Simulation summary

## CsBrCl (space group C2/m)
DFT-PBEsol results
cell parameter a: 21.85 Å
unit cell dimension b: 4.741 Å
unit-cell parameter c: 4.741 Å
D_calc: 3.437 g/cm^3
nearest-neighbor distance averaged over all atoms: 2.876 Å
average bond length from Cs to its 5 closest atoms: 3.427 Å

## K2HfNbO6 (space group #225)
DFT-r2SCAN results
volume per atom: 13.5 Å³ per atom